According to r2SCAN with HSE06 band edges, Li on Zn's site in Zn8TeSe7 (space group F-43m) (site 16e at 0.62 0.62 0.62, in the growth that favours it most) has a formation energy with Fermi level at valence band top (charge +1) of 1.74 eV, a formation energy with Fermi level at valence band top (charge 0) of 1.05 eV and a formation energy with Fermi level at valence band top (charge -1) of 1.15 eV. At the r2SCAN with HSE06 band edges level, a Mn_{Zn} center in BaZn3V2O8(OH)2 (space group R-3m) (remark: further charges may be stable; By its imaginary polar vibration the perfect crystal would distort at 0 K, and these numbers are for the undistorted form) shows a unpaired electrons (charge +2) of 3, a unpaired electrons (charge +1) of 4 and a unpaired electrons (charge 0) of 5. According to r2SCAN with HSE06 band edges, a La_{Ca} center in ordered Sr0.2Ca0.8O (space group C2/m) (4i site at (0.4, 0, 0.6), under the growth conditions most favorable for the defect) (remark: further charges may be stable) has a formation energy with Fermi level at valence band top (charge +1) of -3.81 eV. According to r2SCAN+rVV10, a (10-1)-oriented La6As5Te surface (space group C2/m) (outermost layer La, subsurface La4As5Te) has an outer atoms move out from slab middle (La) of -0.09 Å. According to r2SCAN+rVV10, a (001)-oriented Cs2WS4 surface (space group Pnma) (outermost layer Cs, subsurface 2 S, from the bulk band edges) has an electron affinity of 2.8 eV. At the r2SCAN+U level, a (20-1)-oriented Sr2CoMoO6 surface (space group C2/m) (outermost layer a half layer of Co, subsurface O) shows a surface energy of 1.1 J/m². According to r2SCAN meta-GGA, Pd at infinite dilution in epsilon-AuSn2 (remark: it replaces Au; with a chemical potential of -0.29 eV for the replaced atom) has a heat of solution from its element of -0.89 eV. At the HSE06 hybrid DFT level, a Sn_{i} center in NASICON-type RbSn2(PO4)3 (remark: further charges may be stable) shows a transition level above valence band (+4/+2) of 0.93 eV, a transition level below conduction band (+4/+2) of 4.78 eV, a transition level above valence band (+2/0) of 3.65 eV and a transition level below conduction band (+2/0) of 2.05 eV. According to HSE06 hybrid DFT, a V_{Cl} center in AgAuCl4 (space group C2/c) (at (0.14, 0.32, 0.65), Wyckoff 8f) (remark: further charges may be stable) has a transition level above valence band (0/-1) of 1.66 eV and a transition level below conduction band (0/-1) of 0.11 eV. According to DD-RSH-CAM, an Ag_{i} center in ZB InP has a transition level below conduction band (+1/0) of 0.00 eV. At the r2SCAN meta-GGA level, a (001)-oriented Ba3Pt4In4 surface (space group Immm) (outermost layer a half layer of BaPt2, subsurface Ba) shows a tensile surface stress averaged over directions of 0.6 N/m. At the r2SCAN meta-GGA level, the N_{O}-Y_{Hf} associate in HfSiO4 (space group I41/amd) (remark: the host may rearrange around N_O–Y_Hf(+1)) shows a transition level above valence band (+1/0) of 0.45 eV. According to r2SCAN+rVV10 with HSE06 band edges, interstitial H in Cd4Te3Se (space group Pmm2) has a transition level above valence band (+1/-1) of 1.07 eV and a transition level below conduction band (+1/-1) of 0.32 eV. At the HSE06 hybrid DFT level, a N_{i} center in BaZrN2 (space group P4/nmm) shows a transition level above valence band (+1/0) of 1.16 eV, a transition level below conduction band (+1/0) of 0.91 eV, a transition level above valence band (0/-1) of 1.30 eV and a transition level below conduction band (0/-1) of 0.77 eV. According to r2SCAN+rVV10, AgAu2PS4 (space group I222) has an exfoliation energy of 23.9 meV/Å², an exfoliation energy of 114 meV/atom and a layer ionisation energy of 5.77 eV. According to r2SCAN with HSE06 band edges, Al on Ge's site in Ag2HgGeS4 (space group Pc) has a transition level above valence band (0/-1) of 0.06 eV and a transition level below conduction band (0/-1) of 1.48 eV.